## HfO<sub>2</sub> (Pca2₁), (101) film, 0% epitaxial strain
r2SCAN+rVV10 results
remark: not checked against measurements
calculated band gap: 5.0 eV

## reduced-density amorphous InGaZnO<sub>4</sub> (ρ = 5.24 g cm⁻³), O atom (bonded to 2 Ga and 1 Zn; 2.81 Å from the defect) at interstitial H (charge -1; as H on metal; nearest metals Ga at 1.6 Å, Zn at 3.1 Å, Zn at 3.2 Å, Ga at 3.2 Å and Zn at 3.3 Å)
r²SCAN results
remark: such values missed their lab check; a learned potential made the glass; usually not the lowest form at this charge
¹⁷O quadrupolar coupling constant C_Q: 5.66 MHz
η<sub>Q</sub>: 0.23

## aqueous cleavage of the Si-O bond of Si-OH at a corner of the cube Si8O12, whose other corners bear H (a cluster model of SiO2) by HF with H3O⁺, 3 additional explicit water molecules, 1 M preassociated etchant, associative pathway
ωB97M-V/C-PCM//B3LYP-D4 results
remark: this method missed its lab check; in ωB97M-V/SMD it lies below a neighboring minimum, so is no barrier from that side
ΔG of TS2 vs. separated reactants (H transfer, 25 °C): 49.4 kJ mol⁻¹

## the reaction Ta(HBr)(NH2)Br2* → Ta(NH2)Br2* + HBr* on N-terminated ε-TaN(10-11)
r2SCAN+rVV10//rev-vdW-DF2 results
remark: the same calculation in rev-vdW-DF2 missed its lab check; only an estimate, as no saddle converged; the top lies below the separated reactants or products
E<sub>a</sub> from the adsorbed reactant: -0.07 eV

## SiH3Cl adsorbed on Si-terminated NiSi2(111) precovered with 2.6 dmap per nm², 1.54 nm² cell, dmap: 1-dimethylamino-2-propoxide
RPBE//rev-vdW-DF2 results
remark: the same calculation in rev-vdW-DF2 missed its lab check on clean surfaces; an adsorbed state may be short-lived
E<sub>ad</sub> (negative = bound): 0.54 eV

## Ti(CH3)2Cp adsorbed on Si-terminated C49-TiSi2(021) (axes a < c < b)
RPBE//rev-vdW-DF2 results
remark: the same calculation in rev-vdW-DF2 missed its lab check
formation energy relative to Ti(s), CH<sub>4</sub>(g) and H<sub>2</sub>(g): 7.04 eV

## amorphous In-Ga-Zn-O (In:Ga:Zn = 2:2:1), O atom (bonded to 2 Ga and 1 Zn; 2.73 Å from the defect) at interstitial H (charge +1; as a hydroxyl; nearest metals In at 2.6 Å, Ga at 2.6 Å, In at 2.7 Å, Ga at 2.7 Å and Ga at 3.0 Å)
LAK on r2SCAN geometries results
remark: such values missed their lab check; a learned potential made the glass
¹⁷O quadrupolar coupling constant C_Q: 4.81 MHz

## amorphous In-Ga-Zn-O (In:Ga:Zn = 1:2:1), Ga atom (bonded to 4 O; 2.82 Å from the defect) at interstitial H (charge -1; as H on metal; nearest metals Zn at 1.7 Å, Ga at 1.9 Å, Ga at 2.5 Å, Ga at 2.8 Å and Zn at 3.1 Å)
r²SCAN results
remark: not checked against measurements; a learned potential made the glass; usually not the lowest form at this charge; includes a lasting rearrangement of the glass; without the cell's charged background, about 0.2 eV higher per unit of positive charge; with the core hole its sign may differ
initial-state gallium 1s core-electron binding energy minus its mean value in the film without defects: -0.38 eV
initial-state gallium 1s core-electron binding energy minus that of the same atom without the defect: 0.02 eV

## pseudomorphic W on Al(111)
RPBE results
remark: the same calculation in r2SCAN+rVV10 missed its lab check on wetting
wetting energy per atom for monolayer 1 (relative to unstrained bulk metal, negative if wetting is favorable): 1.13 eV
ΔE per atom for adding monolayer 2 from unstrained bulk metal: 0.16 eV
ΔE per atom for adding monolayer 3 from unstrained bulk metal: 0.40 eV
energy per unit area to cover the bare substrate with one monolayer taken from the bulk metal: 2.53 J m⁻²
energy released per atom on forming the first monolayer from free gas-phase atoms (positive if exothermic): 6.53 eV
subsurface burial energy of the first monolayer, per atom (negative if burial is favored): -0.98 eV

## GeSi<sub>3</sub> (P-4m2), Au interstitial defect (Au<sub>i</sub>), ordered alloy, chemical potentials referenced to the elemental phases
r2SCAN with HSE06 band edges results
remark: a lower state may be missing; not checked against measurements
formation energy with the Fermi level at midgap: 2.66 eV
preferred defect charge q with the electron chemical potential at mid-gap: 1 e

## CH<sub>2</sub>C(C)C(C)CH<sub>2</sub> on the (0001) surface of ruthenium precovered with 3.9 oxygen atoms per nm², in-plane cell area 1.02 nm²
rev-vdW-DF2 results
remark: this method missed its lab check on clean surfaces; the layer rearranges into a higher form than its reference, and a lower one may exist
ΔE<sub>f</sub> [CH<sub>4</sub>(g)/H<sub>2</sub>(g) reference]: 6.19 eV
E<sub>ads</sub> − E<sub>ads</sub>(clean surface), positive if weaker: 0.90 eV

## α-cristobalite SiO2(101) with 4.9 single silanols per nm², reaction O-HfCl(OH)2* + H2O → O-Hf(OH)3* + HCl (co-reactant's ligand exchange; following O-H* + HfCl4 → O-HfCl3* + HCl and then O-HfCl3* + H2O → O-HfCl2(OH)* + HCl and then O-HfCl2(OH)* + H2O → O-HfCl(OH)2* + HCl; the grafted Hf is bonded to one O and one OH of the surface), 1.63 nm² cell
transition-state theory on RPBE//r2SCAN+rVV10 results
remark: r2SCAN+rVV10 missed its lab check on barriers; the products lie above the transition state; the saddle may be that of another motion
log₁₀ of the rate of crossing the barrier from the gas, per free site, in s⁻¹, at p = 1 Torr and T = 100 °C: -0.7
log₁₀ of the rate of crossing the barrier from the gas, per free site, in s⁻¹, at p = 1 Torr and T = 200 °C: 0.0
log₁₀ of the rate of crossing the barrier from the gas, per free site, in s⁻¹, at p = 1 Torr and T = 300 °C: 0.5
log₁₀ of the rate of crossing the barrier from the gas, per free site, in s⁻¹, at p = 1 Torr and T = 400 °C: 0.8
log10[k(100 °C)/s⁻¹], starting from the adsorbed state: 6.2
log10[k(200 °C)/s⁻¹], starting from the adsorbed state: 7.6

## CH<sub>3</sub>NC(CH<sub>3</sub>)NCH<sub>2</sub>O(a) → CH<sub>3</sub>NC(CH<sub>3</sub>)NCHO(a) + H(a) on the Cu(111) facet
harmonic transition-state theory on RPBE//rev-vdW-DF2 results
log10(k<sub>f</sub>/s⁻¹) at 200 °C: 6.1
log10(k<sub>f</sub>/s⁻¹) at 300 °C: 7.3
log10(k<sub>f</sub>/s⁻¹) at 400 °C: 8.2
log10 of the reverse rate constant in s⁻¹ at 300 °C, per site at unit coverages: 1.8

## neutral Pd atom interacting with a neutral Xe atom in vacuum, lowest potential curve found, separated-atom asymptote set to zero
scalar-relativistic r2SCAN results
remark: not checked against measurements
interaction energy at a separation of 1.4 Å: 46.18 eV
interaction energy at a separation of 1.5 Å: 29.56 eV
interaction energy at a separation of 1.6 Å: 18.73 eV
interaction energy at a separation of 1.8 Å: 6.959 eV
interaction energy at a separation of 2 Å: 1.993 eV
interaction energy at a separation of 2.2 Å: 0.073 eV

## Rh(111) with adsorbed CH<sub>3</sub>N(C)CH<sub>3</sub>
optB88-vdW//rev-vdW-DF2 results
remark: the same calculation in rev-vdW-DF2 missed its lab check
E<sub>f</sub> [CH<sub>4</sub>(g)/NH<sub>3</sub>(g)/H<sub>2</sub>(g) reference]: 1.94 eV

## added oxygen atom in amorphous Ir<sub>45</sub>Ta<sub>55</sub>, in one cell, at the highest saddle of the easiest endless path, with nearby atoms Ta 1.98, Ir 2.00, Ta 2.07, Ta 2.41 Å away
r²SCAN results
remark: a learned potential made the glass
q<sub>Bader</sub>(O): -1.19 e
approximate V̄_O per atom: 7.6 Å³
maximum host-atom displacement (Ir atom): 0.80 Å

## β-Si3N4 (P63/m), P on Si's site next to interstitial H, net spin 1 μB at charge +1 and 0 μB at charge 0
HISS results
remark: it has rearranged away from the named sites; one charge is never the lowest (negative U)
total mass-weighted distortion ΔQ (+1/0): 1.93 amu^½ Å
largest single-atom relaxation between charge states +1 and 0: 0.56 Å

## H interstitial in an amorphous Ga-Zn mixed oxide (Ga:Zn = 2:1 by moles of metal), q = -1, hydroxyl site: O coordinated by Ga (1.90 Å), Zn (1.99 Å), Zn (2.19 Å), next O 1.63 Å away from H
r²SCAN results
remark: a learned potential made the glass; this method's wavenumbers just missed their lab check
harmonic O–H stretch wavenumber: 2936 cm⁻¹
interatomic distance of the O–H bond: 1.005 Å
net Bader charge of H: 0.64 e

## amorphous In-Ga-Zn-O (In:Ga:Zn = 10:1:1), O atom (of a hydroxyl; neighbours In at 2.20 Å (which has 5 O), In at 2.22 Å (6 O), In at 2.25 Å (5 O); H at 0.971 Å; 0.97 Å from the defect) at interstitial H (charge -1; as a hydroxyl; nearest metals In at 2.4 Å, In at 2.5 Å, In at 2.5 Å, In at 2.6 Å and In at 3.1 Å)
LAK ΔSCF on r2SCAN geometries results
remark: a learned potential made the glass; it may ionize in a larger cell; metals trap two of the electrons, and in HSE06 such forms are almost never as stable as charge +1; includes a lasting rearrangement of the glass; without the cell's charged background, about 0.2 eV higher per unit of positive charge
XPS chemical shift ΔE<sub>b</sub> of the O 1s level relative to its mean in the defect-free film: 2.33 eV

## amorphous gallium-zinc oxide (1:1 Ga:Zn), O atom (bonded to 1 Ga and 3 Zn; 3.50 Å from the defect) at an O vacancy (charge +2; the missing O was bonded to 1 Ga and 3 Zn; nearest metals Zn at 2.0 Å, Zn at 2.3 Å, Zn at 2.5 Å, Ga at 3.2 Å and Ga at 3.2 Å)
r²SCAN results
remark: such values missed their lab check; a learned potential made the glass; includes a lasting rearrangement of the glass; the sign means little, as η is near 1
¹⁷O quadrupolar coupling constant C_Q: 1.17 MHz
η<sub>Q</sub>: 0.94

## gaseous LuOCl⁻, doublet, anion of: chlorooxolutetium
ωB97X-D3(BJ) results
Lu partial atomic charge (Hirshfeld): 0.17 e
O partial atomic charge (Hirshfeld): -0.72 e
Cl partial atomic charge (Hirshfeld): -0.45 e
Hirshfeld spin on Lu: 0.96
Hirshfeld spin on O: 0.01
Hirshfeld spin on Cl: 0.03

## Al/Co-terminated CoAl(110) with adsorbed CHNC(CH<sub>3</sub>)NC
rev-vdW-DF2 results
remark: this method missed its lab check
E<sub>f</sub> [CH<sub>4</sub>(g)/NH<sub>3</sub>(g)/H<sub>2</sub>(g) reference]: 4.71 eV

## gaseous LaH3, name: lanthanum trihydride
binary-encounter-Bethe (BEB) theory on Hartree-Fock orbitals with an ωB97M-V threshold results
remark: not checked against measurements; Hartree-Fock's electronic state may differ from DFT's
⟨σ<sub>ion</sub> v⟩ for Maxwellian electrons at kT_e = 2 eV: 7.8e-16 m³/s
⟨σ<sub>ion</sub> v⟩ for Maxwellian electrons at kT_e = 3 eV: 4.8e-15 m³/s
⟨σ<sub>ion</sub> v⟩ for Maxwellian electrons at kT_e = 5 eV: 2.3e-14 m³/s
⟨σ<sub>ion</sub> v⟩ for Maxwellian electrons at kT_e = 10 eV: 8.5e-14 m³/s

## I atom loss from gaseous VI<sub>2</sub> to form VI
CCSD(T)//ωB97X-D3(BJ) results
remark: not checked against measurements
dissociation energy at 0 K: 3.42 eV

## zinc-blende GaAs (F-43m), Ga-site P (P<sub>Ga</sub>), defect charge +1, spin moment 1 μ<sub>B</sub>, 1×10²⁰ defects per cm³, phonon-electron scattering not included
PBEsol (partly with r2SCAN force constants) + T-matrix and Boltzmann transport results
remark: the same calculation in r2SCAN missed its lab check on dopants that give free carriers; the defect's scattering is probably a little low; leaves out scattering by the defect's spin or reorientation; from a small supercell, whose images affect the defect strongly
κ<sub>L</sub> (300 K, defect IFC perturbation only): 19.6 W m⁻¹ K⁻¹

## bulk HfF4 (C2/c), etch reaction HfF4(s) + 4 HI(g) → HfI4(g) + 4 HF(g)
ωB97M-V//r2SCAN+rVV10 results
remark: only r2SCAN+rVV10 has a lab check's verdict
overall reaction energy per removed atom: 4.13 eV

## EI fragmentation of gaseous Mo(NH<sub>2</sub>) to Mo⁺ (Mo(NH<sub>2</sub>) + e⁻ → Mo⁺ + NH<sub>2</sub> + 2e⁻)
PBE0-D3(BJ)//ωB97X-D3(BJ) results
remark: not checked against measurements; a structure keeps a stray imaginary mode
0 K thermochemical limit for the reaction: 9.83 eV

## TiN(100) (clean surface), bis(cyclopentadienyl)dihydridomolybdenum adsorbed on a full inhibitor layer of aniline (bound by aniline → C6H6N* + ½ H2; 4.5 per nm²), A = 1.78 nm² per cell
transition-state theory on optB88-vdW//r2SCAN+rVV10 results
remark: not checked against measurements; its electronic state is in doubt; with estimated vibrations
Arrhenius activation energy for molecular desorption (250 °C): 0.54 eV
base-10 logarithm of the rate constant for desorption of the intact molecule in s⁻¹ at 150 °C: 10.6
base-10 logarithm of the rate constant for desorption of the intact molecule in s⁻¹ at 250 °C: 11.8
base-10 logarithm of the rate constant for desorption of the intact molecule in s⁻¹ at 350 °C: 12.7

## the gas-phase abstraction Al(CH3)2Cl + CH3 → Al(CH2)(CH3)Cl + CH4
r2SCAN-D4//ωB97X-D3(BJ) results
remark: the same calculation in ωB97M-V missed its lab check on activation energies
activation enthalpy at 298 K relative to the separated reactants on the doublet surface: 30.9 kJ mol⁻¹

## hydroxylated α-Al<sub>2</sub>O<sub>3</sub>(0001) surface with 15.3 bridging OH groups per nm², band of the Mo-O stretch of O bonded to two Al and Mo (mixed with the skeletal bend at Al bonded to six O; one mode per cell) at the reacting site after the step O-H* + MoOCl4 → O-MoOCl3* + HCl, in-plane cell area of 1.4 nm²
GGA-PBEsol results
remark: such values missed their lab check in r2SCAN+rVV10; the product may have lower forms; less sure, as it couples to atoms that were held
harmonic frequency ω: 732 cm⁻¹

## HBr on an otherwise clean W(110) surface, 0.88 intact molecules per nm²
rev-vdW-DF2 results
remark: at best metastable, as a reacted form is lower in r2SCAN+rVV10
shortest bond from adsorbate Br to surface W: 2.76 Å

## chlorine-passivated germanium (111) surface, reaction PH3(g) + Cl* → PH2* + HCl(g) (exchange with a surface group; the two bonds swap partners) at a surface Ge atom, A = 1.25 nm² per surface cell
r2SCAN+rVV10 results
remark: not checked against measurements; a higher saddle may lie on the way; the saddle covers only a later part of the step
energy barrier measured from the adsorbed state: 1.33 eV
relative energy of the transition state (zero = separated reactants): 1.21 eV
activation energy of the reverse reaction starting from the adsorbed products: 1.27 eV
E<sub>a</sub>,overall incl. desorption (largest energy increase from any state to a later one): 1.33 eV